Crystal  Space group  System  Method  Formation energy from the elements [eV/atom]
cubic Cu4 Te4 Zr1  P-43m  -  r2SCAN+rVV10  -0.34
Zr42Ru14O14Se  P1  no spin  r²SCAN  -1.41